1. TiSi (Cmmm), (010) surface, 8.4 Å film: PBEsol density of states within about 0.2 eV of the Fermi level 0.873 states/eV per atom
2. YGaSe<sub>3</sub> (P3m1), 2D sheet, 1L: HSE06@PBE (remark: doubtful) ionization potential 7.07 eV
3. SnSi3Ge4 (P3m1), Ga substituting for Sn, 1 in 4: PBE lattice constant a 4.024 Å, lattice constant c 13.39 Å, mean distance from the doped site to its 4 nearest neighbours 2.457 Å, change in volume per atom -1.626 %
4. (100) CdAl<sub>2</sub> surface (Immm), 4.3 Å thick: PBEsol mean distance to the nearest neighbour 2.901 Å, distance between the film's outermost nuclei 3.033 Å, shortest distance between two atoms 2.829 Å
5. vanadium dioxide, thin film exposing the (100) face, roughly 11 angstroms thick: vdW-DF-cx density of states within about 0.2 eV of the Fermi level 0.475 states/eV per atom, spin polarisation near the Fermi level 82.88 %, largest spin moment on one atom 1.287 μB
6. (11-20) Si<sub>2</sub>GeSn surface (P3m1), H-terminated 4.1 Å slab: HSEsol ionization potential 5.92 eV
7. (10-10) zirconium mononitride surface (P6<sub>3</sub>/mmc), 8.3 Å thick: PBE mean distance to the nearest neighbour 2.243 Å, distance between the film's outermost nuclei 6.915 Å, shortest distance between two atoms 2.206 Å
8. (110) ScGaAl<sub>2</sub>P<sub>4</sub> surface (P4/mmm), 12.9 Å thick: LDA work function 4.87 eV